DFT results

AsF₄N₂P (#8); rVV10; mean electron effective mass: 0.87 electron masses
S₃TeW₂ (#12); LDA; mean electron effective mass: 0.55 electron masses